r2SCAN+rVV10 predicts that the reaction Si-H* + RuO4 → Si-(RuO4·H)* on 4H-SiC(0001):H (one Si–H bond per topmost Si) (supercell area of 0.98 nm²) (remark: on the hexagonally stacked one of this polytype's two terraces) has a H-O distance of the bond formed in the reaction, in the product geometry of 0.98 angstrom and an O-Si distance of the bond formed in the reaction, in the product geometry of 1.65 angstrom.
r2SCAN+rVV10 predicts that the reaction CF3C2H4SH → C3H4F3S* + H* (by S-H scission, opening one of the surface's Si-O bonds) on amorphous SiO₂ with 4.1 OH/nm² (supercell area of 1.45 nm²) (remark: one patch of a glass that a learned potential made; the slab has a lower form) has a H-O distance of the bond formed in the reaction, in the product geometry of 0.97 angstrom and a S-Si distance of the bond formed in the reaction, in the product geometry of 2.12 angstrom.
r2SCAN+rVV10 gives the reaction C3H9Si* + H2 → C3H10Si + H* at a full inhibitor layer of (dimethylamino)trimethylsilane (bound by SiMe3(NMe2) + H* → SiC3H9* + C2H7N; 2.7 per nm²) on amorphous MoO₃, OH coverage 4.1 nm⁻² (native MoOx model) (supercell area of 1.46 nm²) (remark: one patch of a glass that a learned potential made) a H-O distance of the bond formed in the reaction, in the product geometry of 0.96 angstrom.
r2SCAN+rVV10 predicts that the reaction EtOH → OEt* + H* (by O-H scission; EtOH = ethanol) on amorphous Ta₂O₅ with 4.7 OH/nm² (supercell area of 1.27 nm²) (remark: one patch of a glass that a learned potential made; the slab has a lower form) has a H-O distance of the bond formed in the reaction, in the product geometry of 0.96 angstrom and an O-Ta distance of the bond formed in the reaction, in the product geometry of 1.90 angstrom.
r2SCAN+rVV10 gives the reaction C4H9S* → C4H8 + S* + H* at a full inhibitor layer of butanethiol (bound by BuSH + OH* → C4H9S* + H2O; 5.2 per nm²) on amorphous InGaZnO4 with 6.9 OH per nm² (1.16 nm² cell) (remark: one patch of a glass that a learned potential made; other bonds change too; the slab has a lower form) a H-O distance of the bond formed in the reaction, in the product geometry of 0.96 angstrom.
r2SCAN+rVV10 gives the reaction BuPO3H2 → PC4H10O3* + H* (BuPO3H2 = butylphosphonic acid) on amorphous HfO₂ with 6.7 OH/nm² (supercell area of 1.19 nm²) (remark: one patch of a glass that a learned potential made) a H-O distance of the bond formed in the reaction, in the product geometry of 1.02 angstrom.
r2SCAN+rVV10 predicts that the reaction O-H* + RuO4 → O-RuO3(OH)* on amorphous Al₂O₃ with 7.2 OH/nm² (supercell area of 1.11 nm²) (remark: one patch of a glass that a learned potential made; other bonds change too; the slab has a lower form) has a H-O distance of the bond formed in the reaction, in the product geometry of 0.97 angstrom and a Ru-O distance of the bond formed in the reaction, in the product geometry of 1.87 angstrom.
r2SCAN+rVV10 gives the reaction aniline → C6H6N* + H* (by C-H scission) on bare RuO2(110) (1.18 nm² cell) (remark: r2SCAN+rVV10's magnetism here may be an artefact) a H-O distance of the bond formed in the reaction, in the product geometry of 0.97 angstrom.